r²SCAN predicts that cubic calcium indate (CaIn2O4) (Fd-3m, no. 227) (remark: doubtful) has a directionally averaged hole effective mass (harmonic mean) of 1.810 m0. r²SCAN gives trigonal MgBeZn4Se6 (magnesium beryllium zinc selenide) (P3m1, no. 156) a directionally averaged hole effective mass (harmonic mean) of 0.397 m0. GGA-PBEsol gives orthorhombic Ta2MoO8 (tantalum molybdenum oxide) (Cmm2, no. 35) (sheared by +4.5% between the [010] and [001] axes) (remark: doubtful: the cells may differ in a second way, such as a distortion that only some of them made, so their differences needn't come from the stated change) a directionally averaged hole effective mass (harmonic mean) of 2.520 m0 and a total energy per atom referenced to zero strain of 4.607 meV per atom. GGA-PBEsol predicts that trigonal PbMg2SeTe2 (P3m1, no. 156) (under 2 GPa pressure) has a directionally averaged hole effective mass (harmonic mean) of 0.983 m0. GGA-PBEsol gives TiSi2O6 (C2) (+3.6% uniaxial strain along [010], other dimensions held) a directionally averaged hole effective mass (harmonic mean) of 2.660 m0, a total energy per atom referenced to zero strain of 2.860 meV per atom and an axial stress under uniaxial loading (tensile positive) of 1.756 GPa. r²SCAN gives KAlO2 (Pbca) (+1.6% biaxial strain in the (001) plane, other dimensions held) (remark: doubtful) a directionally averaged hole effective mass (harmonic mean) of 3.667 m0. GLLB-SC predicts that monoclinic benzene (C6H6) (remark: doubtful) has a directionally averaged hole effective mass (harmonic mean) of 3.086 m0. r2SCAN+D3(BJ)-ATM predicts that triclinic C18H10O4 (P-1, no. 2) (remark: doubtful) has a directionally averaged hole effective mass (harmonic mean) of 0.935 m0. r²SCAN gives layered perovskite strontium pyroniobate (Cmc2_1, no. 36) (remark: doubtful) a directionally averaged hole effective mass (harmonic mean) of 1.984 m0. r²SCAN gives tetragonal CsRbH2Cl4 (I422, no. 97) (under 1 GPa pressure) (remark: doubtful) a directionally averaged hole effective mass (harmonic mean) of 1.383 m0. r²SCAN gives tetragonal calcium titanate (ε_[110] = -1.5%, uniaxial) (remark: doubtful) a directionally averaged hole effective mass (harmonic mean) of 0.709 m0. r2SCAN+D3(BJ) gives C3H3BrN2O3 (P21/m) (+0.5% biaxial strain in the (100) plane) (remark: doubtful) a directionally averaged hole effective mass (harmonic mean) of 2.825 m0.